First-principles data

Task: estimate the HSE06 result for PbZrO3 (Amm2).
Answer: calculated VBM–CBM gap 3.68 eV